{"compound": "bare Cu(111) slab", "system": "reaction [C6H5N]H* + RuO4 → [C6H5N]ORuO2(OH)* at a full inhibitor layer of aniline (bound by aniline → C6H6N* + ½ H2; 5.4 per nm²), less one molecule per cell,, surface cell area 1.48 nm², p = 10 Pa", "method": "transition-state theory on r2SCAN+rVV10", "remark": "not checked against measurements; the adsorbed precursor is ionized, so this holds only at about one per cell; with estimated vibrations", "log₁₀ of the net reaction rate per surface site (s⁻¹) at 250 °C, side reactions ignored": -2.8, "log₁₀ of the net reaction rate per surface site (s⁻¹) at 350 °C, side reactions ignored": -2.3}
{"compound": "OH-terminated amorphous HfO2 (6.7 OH nm⁻²)", "system": "reaction C8H18O3P* + H2O → OctPO3H2 + OH* at a full inhibitor layer of octylphosphonic acid (bound by OctPO3H2 + OH* → PC8H17O3* + H* + H2O; 5.0 per nm²), surface cell area 1.19 nm², p = 10 Pa", "method": "transition-state theory on HSE06-D3(BJ)//r2SCAN+rVV10", "remark": "r2SCAN+rVV10 missed its lab check on layers' densities and losses; a higher saddle may lie on the way; an unconfirmed saddle; one patch of a glass that a learned potential made; other bonds change too; the loss may only thin the layer; the top comes before the co-reactant splits; with estimated vibrations", "log₁₀ of the net reaction rate per surface site (s⁻¹) at 150 °C, side reactions ignored": -11.1, "log₁₀ of the net reaction rate per surface site (s⁻¹) at 250 °C, side reactions ignored": -7.1, "log₁₀ of the net reaction rate per surface site (s⁻¹) at 350 °C, side reactions ignored": -4.5, "log₁₀ of the net reaction rate per surface site (s⁻¹) at 450 °C, side reactions ignored": -2.7}